Simulation summary

Crystal & Symmetry & Case & Theory & Specific surface energy [J m⁻²] \\
\hline
cubic La₃Sc₅O₁₂ (211) surface & Ia-3d & - & r²SCAN & 1.43 \\
monoclinic Ba₇Nb₂O₁₂ (100) surface & P2/c & - & r²SCAN & 0.60 \\
Sr11Pb4Ti10O35 & I4 & (101) surface & r²SCAN & 1.08 \\
Ca5Y4Ge10 & Cmmm & (010) surface & PBEsol & 0.54 \\
orthorhombic Hg₅Ga₁₆Ge₃As₂₄ (011) surface & Pmm2 & - & r²SCAN & 0.74 \\
rhombohedral Sr₆Mg₂Sb₂Te₅ (10-17) surface & R-3m & - & r2SCAN+rVV10 & 0.52 \\
2H-NbS2 & P63/mmc & (0001) surface & r2SCAN+rVV10 & 0.20 \\
orthorhombic Cs₂GeCl₄ (011) surface & Pnma & - & r2SCAN+rVV10 & 0.25 \\
monoclinic Pt₂BP₇F₂₄ (120) surface & Pm & - & r2SCAN+rVV10 & 0.10 \\
monoclinic Ga₂₀Sn₅O₃₉Te (001) surface & Cm & - & r²SCAN & 1.16 \\
monoclinic LaNb₂O₆ (20-1) surface & C2/m & - & r²SCAN & 0.57 \\
monoclinic AlV₂O₆F·2H₂O (11-1) surface & C2/m & - & r2SCAN+rVV10 & 0.62 \\